Simulation summary

MgO (space group Fm-3m), B on Mg's site next to a vacancy of Mg, charge 0, spin 1/2, about Cs symmetry, nucleus: Mg with 6 O at 2.03 to 2.14 Å, 2.14 Å from the atom with the most spin, mean of 2 alike, the lower in isotropic coupling's size of 2 such
functional: PBEsol on HSE06 geometries
remark: HSE06, which gave the structure, may spread the hole too far
e²qQ/h for ²⁵Mg: -3.49 MHz
spin-up minus spin-down electron count in the atom's Voronoi cell: -0.003 electrons